Simulation summary

At the DFT (r2SCAN) level, KCuH2 (C2/m) shows a formation energy of -0.20 eV/atom. At the DFT (PBEsol) level, BaMoF6 (R-3) shows a formation energy of -2.99 eV/atom. At the DFT (r2SCAN) level, AlInGa2PSb3 (Pm) shows a formation energy of -0.24 eV/atom. According to RPA@r2SCAN, NaAgGaAlO4 (I-4) (remark: doubtful: it includes the strain energy of another functional's geometry) has a formation energy of -2.11 eV/atom. At the hybrid DFT (HSE06) level, zircon-type LuVO4 (I41/amd) shows a formation energy of -3.11 eV/atom. According to DFT-LDA, ScCr2Te4 (C2/m) (remark: doubtful: it includes the strain energy of another functional's geometry) has a formation energy of -0.40 eV/atom. At the DFT (PBEsol) level, Ba4SbTe2Br (I4/mmm) shows a formation energy of -1.69 eV/atom. According to GAM, Hf3ZnP (Cmcm) (remark: doubtful: it relaxed to a cell whose proportions differ from the given one's by over 8%) has a formation energy of -0.33 eV/atom. At the DFT (PBEsol) level, PtSTe (P21/m) shows a formation energy of -0.37 eV/atom. At the r2SCAN+D3(BJ) level, ordered Hf0.5Zr0.5Ge (Pmc21) shows a formation energy of -0.83 eV/atom. According to DFT (r2SCAN), paolovite (Pd2Sn) (remark: doubtful: it includes the strain energy of another functional's geometry) has a formation energy of -0.52 eV/atom. At the DFT (r2SCAN) level, Ni7Si3 (C2/m) shows a formation energy of -0.47 eV/atom. According to DFT (r2SCAN), Sc5As4Se (I4/m) has a formation energy of -1.71 eV/atom. At the DFT (PBEsol) level, YSc3Pd8Cu4 (Immm) shows a formation energy of -0.66 eV/atom. At the DFT (PBEsol) level, FrK2Ag3Bi2 (R-3m) shows a formation energy of -0.24 eV/atom. According to WC, Al3B2P5 (Imm2) (remark: doubtful: it includes the strain energy of another functional's geometry) has a formation energy of -0.36 eV/atom.